DFT results

Calculations on an O atom (bonded to 2 Ga and 1 Zn; 3.67 Å from the defect) at an O vacancy holding one H (charge -1; as H on metal; the missing O was bonded to 2 Ga and 2 Zn; nearest metals Zn at 2.0 Å, Ga at 2.0 Å, Zn at 2.0 Å, Ga at 2.4 Å and Zn at 3.3 Å) in am-InGaZnO₄ with r2SCAN meta-GGA (remark: not checked against measurements; a learned potential made the glass; metals trap two of the electrons, and in HSE06 such forms are almost never as stable as charge +1; without the cell's charged background, about 0.2 eV higher per unit of positive charge; with the core hole its sign may differ) yield an initial-state O 1s core-level binding energy shift relative to the O average in the defect-free film of 0.16 eV and an initial-state O 1s core-level binding energy shift relative to the same atom in the defect-free structure of -0.21 eV.